Crystal	Space group	Functional	Result
Ti₃Ni₃PdAs₄	Pm, #6	DFT-r2SCAN	incompressibility 148 GPa
Tb₃Ag₃Ga₈	Immm, #71	DFT-r2SCAN	atomic volume 18.8 A^3/atom